wurtzite GaN (P63mc), Mn on Ga's site next to a vacancy of N, net spin 4 μB at charge +3 and 3 μB at charge +2
functional: hybrid DFT (HSE06)
remark: such barriers missed their lab check, and real ones can be far lower
E_b (Marcus), electron capture, q = +3: 1.29 eV
classical hole-capture energy barrier from the crossing of the configuration-coordinate curves, initial charge +2: 0.05 eV
hole capture barrier from Marcus theory (initial charge state +2): 0.05 eV

free-standing (010)-cut slab of Pbca TiO₂ (brookite) containing 6 layers of metal atoms, top and bottom surfaces each with 2 HF added per 47 Å², Miller indices of the 9.2 × 5.4 × 5.1 Å cell
functional: LDA on r2SCAN+rVV10 geometries
remark: not checked against measurements; these methods wrongly put other TiO2 phases below rutile
E_rel (refs. bulk P42/mnm rutile and free HF, 0 K): -25.2 meV per cation
E_bulk(parent crystal) − E_bulk(rutile, P42/mnm): -31.7 meV per cation

alpha-Al₂O₃, Ca(Al)–V(O) pair, charge 0, spin 1/2, about C1 symmetry, nucleus: Al with 5 O at 1.83 to 1.96 Å, with the most spin
functional: DD-PBE0 on HSE06 geometries
remark: the isotropic part lacks core polarization
isotropic component of the aluminum-27 hyperfine interaction: 240 MHz
²⁷Al dipolar hyperfine coupling b (A_∥ = a_iso + 2b): 19.1 MHz

wurtzite AlN (P63mc), Ca on Al's site next to a vacancy of Al, net spin 2 μB at charge -2 and 1 μB at charge -3, in a metastable form at charge -2
functional: HISS
remark: the pair isn't bound at some charges; this method missed its lab check
transition level ε(2-/3-) measured from the VBM: 3.13 eV
transition level ε(2-/3-) measured down from the CBM: 3.49 eV

monoclinic HfO₂(1̄11) with hydroxyl coverages of 2.3 OH/nm² (terminal) and 2.3 OH/nm² (bridging), reaction Co(CO)3(NO) → Co(CO)2(NO)* + CO (neutral ligand's displacement), slab model with a 1.31 nm² lateral cell
functional: r2SCAN+rVV10
remark: not checked against measurements; a higher saddle may lie on the way; a more strongly bound state lies off this path
E_a (relative to the adsorbed state): 1.02 eV
overall reaction barrier, maximum energy rise from any state to a subsequent state, including product desorption: 1.16 eV

a-In–Ga–Zn–O with cation ratio In:Ga:Zn = 3:2:1, In atom (with a share of the trapped electrons; neighbours O at 2.16, 2.17, 2.21, 2.22 and 2.28 Å; nearest metal In at 2.92 Å; 4.47 Å from the defect) at interstitial H (charge -1; as a hydroxyl; nearest metals Ga at 2.3 Å, Ga at 2.5 Å, In at 2.6 Å, In at 3.1 Å and In at 3.2 Å)
functional: HSE06 on r2SCAN geometries
remark: such values missed their lab check, which had only other elements; a learned potential made the glass; metals trap two of the electrons, and in HSE06 such forms are almost never as stable as charge +1; includes a lasting rearrangement of the glass
QCC C_Q for In-115: -103 MHz
quadrupolar asymmetry: 0.70

a-In–Ga–Zn–O with cation ratio In:Ga:Zn = 10:1:1, O atom (bonded to 1 In and 2 Ga at 1.82 to 2.10 Å), non-defective cell, melt-quench realization 6
functional: LAK on r2SCAN geometries
remark: such values missed their lab check; a learned potential made the glass
¹⁷O quadrupole coupling C_Q (eQV_zz/h): 6.12 MHz

reaction 1/2 [RuF5]2(g) + 5/2 N2H4(g) → Ru(s) + 5/2 NHNH(g) + 5 HF(g)
functional: RPBE//rev-vdW-DF2
remark: this method missed its lab check, putting depositions too far uphill
Gibbs reaction energy at 200 °C, all gases at 1 bar each: -3.92 eV
Gibbs reaction energy at 300 °C, all gases at 1 bar each: -4.55 eV
Gibbs reaction energy at 400 °C, all gases at 1 bar each: -5.19 eV

amorphous Zr2Al2O7, reaction Al-O + H2 → Al-H + H-O of one molecule with one Al-O bond, at one 1.81 Å bond picked for a low product, with the attacked Al bonded to 5 O, and the leaving O to 2 Al and 1 Zr at angles of 104° and 136° to the bond
functional: r2SCAN on r2SCAN+rVV10 geometries
remark: the same calculation in r2SCAN+rVV10 missed its lab check on reaction energies; a learned potential made the glass; other bonds change too; the search is unsure in glasses with a metal; the attacked bond doesn't fully break
net reaction energy E_rxn (reference: molecule in vacuum and empty glass matrix, negative values favorable): 1.00 eV

ordered In₀.₂₅Al₀.₇₅P (#215), I(P) center, chemically ordered alloy
functional: hybrid DFT (HSE06)
d_min(I–Al), q = +2: 2.80 Å
magnitude of the I displacement from its lattice site for defect charge +2: 0.01 Å
d_min(I–Al), q = +1: 2.77 Å
magnitude of the I displacement from its lattice site for defect charge +1: 0.03 Å
d_min(I–Al), q = 0: 2.76 Å
magnitude of the I displacement from its lattice site for defect charge 0: 0.22 Å

bond scission in Ir(CH₂CHCH₂)(CO)₃* to give Ir(CO)₃* and CH₂CHCH₂* on Ir(111) with a pre-existing NH adlayer of density 5.6 nm⁻², slab area 1.61 × 10⁻¹⁴ cm² per cell
functional: optB88-vdW//rev-vdW-DF2
remark: the same calculation in rev-vdW-DF2 missed its lab check on clean surfaces' barriers; the layer has a lower arrangement that the search missed; the barrier may be far too high, as the path may not begin at the reactant's lowest pose; the layer rearranges into a higher form than its reference, and a lower one may exist; the search may have missed a lower arrangement of the layer; the barrier may be far too high, as the top wasn't joined to the reactant; no saddle, as the path falls straight to the products
peak energy of the proposed reaction pathway with respect to the gaseous reactant: -1.73 eV

the gas-phase oxidative addition Mo(C6H6)(CO)2 + SiH2Cl2 → MoH(SiHCl2)(C6H6)(CO)2
functional: collision theory for hard spheres 5 Å across
remark: not checked against measurements; no saddle was found, and the real rate may be far lower; may be far slower at low pressure
log10 of an upper bound on the high-pressure-limit rate coefficient in cm³ molecule⁻¹ s⁻¹ at 100 °C: -9.6
log10 of an upper bound on the high-pressure-limit rate coefficient in cm³ molecule⁻¹ s⁻¹ at 200 °C: -9.5
log10 of an upper bound on the high-pressure-limit rate coefficient in cm³ molecule⁻¹ s⁻¹ at 300 °C: -9.5
log10 of an upper bound on the high-pressure-limit rate coefficient in cm³ molecule⁻¹ s⁻¹ at 400 °C: -9.5

amorphous gallium zinc oxide with an atomic Ga:Zn ratio of 5:1, Ga atom (bonded to 4 O at 1.83 to 1.87 Å) (the 2nd highest in coupling of 3 such), non-defective cell, melt-quench realization 4
functional: r2SCAN with semicore states
remark: such values missed their lab check; a learned potential made the glass
NQCC C_Q for Ga-71: 13.8 MHz

zinc blende GaAs (#216), Sn(Ga)–V(As) pair, total magnetic moment 0 μB for q = 0 and 1 μB for q = -1
functional: DFT (r2SCAN)
remark: the same atoms are lower as another defect; this method missed its lab check
transition level ε(0/-) measured from the VBM: 0.82 eV
transition level ε(0/-) measured down from the CBM: 0.14 eV

Ta (Im-3m), randomly placed Mo atoms on Ta sites, 6.0 per 100 lattice sites, atoms at rest, averaged over directions
functional: PBEsol + Kubo-Greenwood
remark: spin-orbit coupling, which is left out, would probably raise it
ρ_res: 4.7 μΩ·cm
residual electrical resistivity normalized by defect concentration: 0.78 μΩ cm per % of sites

amorphous SiO2 with 4.1 OH per nm², adsorbed product of the step O-H* + (O)2MoCl3* → (O)3MoCl2* + HCl (earlier: MoCl5 binds at O-H and loses Cl as HCl, then the grafted group loses Cl as HCl to another O-H), coverage 0.69 per nm²
functional: r2SCAN on r2SCAN+rVV10 geometries
remark: one small patch, and a learned potential made the glass; the surface is metastable, as it has a lower form; the product may have lower forms
ΔVL on adsorption with respect to the adsorbate-free substrate: 0.29 eV

amorphous indium zinc oxide with an atomic In:Zn ratio of 2:1, O atom (bonded to 2 In and 2 Zn; 2.64 Å from the defect) at interstitial H (charge -1; as H on metal; nearest metals Zn at 1.8 Å, In at 1.9 Å, Zn at 2.3 Å, Zn at 2.9 Å and In at 3.5 Å)
functional: DFT (r2SCAN)
remark: not checked against measurements; a learned potential made the glass; usually not the lowest form at this charge; without the cell's charged background, about 0.2 eV higher per unit of positive charge; with the core hole its sign may differ
initial-state chemical shift of the O 1s binding energy from its mean in the defect-free film: 0.38 eV
ΔE_B(O 1s, initial state) with respect to the same site in the defect-free cell: 0.05 eV

bixbyite In₂O₃(111) ALD starting surface with 3.4 bridging hydroxyls (OH) per nm², reaction O-H* + Ti(OiPr)4 → O-Ti(OiPr)3* + iPrOH (first ligand exchange), slab model with a 1.78 nm² lateral cell
functional: r2SCAN+rVV10
remark: not checked against measurements; a more strongly bound state lies off this path
binding energy before reaction (negative if bound): -2.38 eV

Pca2₁ HfO₂ with 12.5% Gd on cation sites and 6.25% F on anion sites, fully relaxed, one Hf₂₈Gd₄O₆₀F₄ special quasirandom structure (SQS), single-domain, x_1 along the long axis and x_3 along P, with P referenced to fluorite
functional: DFT (r2SCAN)
remark: not checked against measurements
piezoelectric coefficient d33: -1.6 pm/V
piezoelectric coefficient d31: -2.4 pm/V
piezoelectric coefficient d32: -1.5 pm/V
piezoelectric coefficient d15: -2.3 pm/V
piezoelectric coefficient d24: 7.5 pm/V
effective d33,f of a film clamped by its substrate, along c: -2.90 pm/V

h-BN (#194), B(N)–C(N) pair, at the measured lattice, charge 0, spin 1/2, about C1 symmetry, nucleus: B with 2 N at 1.42 Å and 1 B at 1.60 Å, 1.6 Å from the atom with the most spin
functional: hybrid DFT (HSE06)
remark: in a test radical the isotropic part was over 25% off the all-electron value
A(¹¹B) principal value (smallest in magnitude): 0.01 MHz
middle ¹¹B hyperfine tensor eigenvalue (ordered by magnitude): -1.97 MHz
¹¹B hyperfine tensor eigenvalue of largest magnitude: 16.6 MHz
core contribution to A_iso(¹¹B): -3.64 MHz

baddeleyite (ZrO₂), C(O)–N(O) pair, charge +2, spin 1/2, on the O site with 3 Zr at a mean 2.09 Å and the O site with 3 Zr at a mean 2.09 Å, about C1 symmetry, nucleus: O with 4 Zr at 2.13 to 2.29 Å, 2.61 Å from the atom with the most spin
functional: hybrid DFT (HSE06)
local p-channel spin population (PAW-sphere projection): 0.010 electrons

polar orthorhombic (Pca21) HfO2 with Sc on 12.5% of the cation sites and compensating vacancies on 3.12% of the O sites, clamped to the polar phase's (001) plane at 0% biaxial strain, in its own lowest orientation, one quasi-random Hf28Sc4O62 cell
functional: DFT (r2SCAN)
remark: not checked against measurements
minimum pseudocubic lattice parameter: 5.041 Å
intermediate axis length of the pseudocubic unit cell: 5.070 Å
length of the longest pseudocubic cell edge: 5.220 Å

reaction Si2H6* → 2 SiH3* on Co/Si-terminated CoSi(100) precovered with 1.9 (EtCp) per nm², slab area 1.56 × 10⁻¹⁴ cm² per cell
functional: harmonic transition-state theory on r2SCAN+rVV10//rev-vdW-DF2
remark: the same calculation in rev-vdW-DF2 missed its lab check on clean surfaces' barriers; it may split as it lands; the barrier may be too high, as the path starts above the reactants' lowest state; a lower path, on which other bonds change too, may exist; the slab's lower magnetic state isn't used
log10 of the forward rate constant in s⁻¹ at 200 °C: -1.7
log10 of the forward rate constant in s⁻¹ at 300 °C: 0.8
log10 of the forward rate constant in s⁻¹ at 400 °C: 2.5

BaTiO3 (P4mm), tetragonal perovskite structure, in shear on (010) along [101], other stresses relaxed
functional: DFT (r2SCAN)
remark: in r2SCAN the structure is unstable, or nearly so, even before it's strained; the structure may change to another form before the highest stress; past the peak, where the crystal may have given way
shear-induced dilatation at 36.8% shear strain: 10.6 %

gaseous IrI3, name: iridium triiodide
functional: G0W0@ωB97X-D3(BJ)//ωB97X-D3(BJ)
remark: not checked against measurements; a ground state's spin is unsure
binding energy of occupied level 1 counted down from the HOMO, degenerate levels counted once: 8.6 eV
binding energy of occupied level 2 counted down from the HOMO, degenerate levels counted once: 8.9 eV
binding energy of occupied level 3 counted down from the HOMO, degenerate levels counted once: 9.4 eV
binding energy of occupied level 4 counted down from the HOMO, degenerate levels counted once: 10.1 eV
binding energy of occupied level 5 counted down from the HOMO, degenerate levels counted once: 11.5 eV
binding energy of occupied level 6 counted down from the HOMO, degenerate levels counted once: 11.9 eV

cleavage of hydrogen from surface-bound CH₂C(O)CHCCH, with CH₂C(O)CHCC and H both staying adsorbed, on NiAl(100) terminated by aluminum
functional: RPBE//rev-vdW-DF2
remark: not checked against measurements
energy change of the surface reaction, each species adsorbed on its own: 0.48 eV

a-In–Ga–Zn–O with cation ratio In:Ga:Zn = 2:1:2, O atom (bonded to 1 In, 1 Ga and 2 Zn at 1.95 to 2.10 Å), non-defective cell, melt-quench realization 7
functional: LAK on r2SCAN geometries
remark: such values missed their lab check; a learned potential made the glass
¹⁷O quadrupole coupling C_Q (eQV_zz/h): 2.23 MHz

fluorinated wurtzite ZnO(10-10), with 11.9 F per nm², surface O atom (bonded to 3 Zn, and to In of the adsorbate; 1.7 Å below the adsorbate-free surface's top heavy atom) beside reacted InMe3 (split into C2H6In (on F and O) and CH3 (on Zn)), coverage 0.75 per nm²
functional: r2SCAN ΔSCF on r2SCAN+rVV10 geometries
remark: its lab check passed, but had no case like this; the surface is metastable, as it has a lower form; other products may be lower
binding energy E_b of the oxygen 1s level with respect to the vacuum level of the surface without adsorbates (calibrated to one measured line): 537.04 eV
ΔE_B(O 1s) relative to the substrate line: -0.13 eV
initial-state contribution to the O 1s core-level shift relative to the substrate peak: -0.21 eV
O 1s XPS shift due to final-state effects, measured from the substrate's own peak: 0.08 eV

AlH(CH3)2 adsorbed on Al/Rh-terminated RhAl(110) precovered with 7.9 CH3 per nm², 1.01 nm² cell
functional: optB88-vdW//rev-vdW-DF2
remark: the same calculation in rev-vdW-DF2 missed its lab check on clean surfaces
surface binding energy of the adsorbate, E_b (negative if bound): -0.61 eV

Cl_O-doped TiO₂ anatase (I41/amd) at 0.781% O-site occupancy (4.6×10^20 cm^-3), neutral dopant superlattice, lattice fixed at the undoped r2SCAN value, C_s site, without SOC
functional: LAK on r2SCAN geometries
remark: not checked against measurements; another form is close in energy, and other methods may prefer it
Fermi energy measured from the bottom of the conduction band in the dopant-free host with as many added electrons and a uniform neutralizing background: 0.206 eV

H₂SO₄-mediated Si–O bond scission in the SiO₂ model cluster Si(OSiH₃)₂F-OSiH₃ in water, with 3 extra water molecules treated explicitly, 1 mol L⁻¹ preassembled etchant, via an associative pathway
functional: PBE0-D3(BJ)/SMD//B3LYP-D4
remark: this method missed its lab check
ΔG(TS3, Si–O cleavage) vs. separated reactants at 25 °C: 75.7 kJ mol⁻¹

N₂O* → NO* + N* on Mo(110) precovered with 2.7 CH₂CHCH₂/nm², slab area 1.12 × 10⁻¹⁴ cm² per cell
functional: r2SCAN+rVV10//rev-vdW-DF2
remark: the same calculation in rev-vdW-DF2 missed its lab check on clean surfaces' barriers; the clean surface's value is doubtful
transition-state destabilization relative to the clean surface, both energies referenced to the gas (positive = less stable): -0.25 eV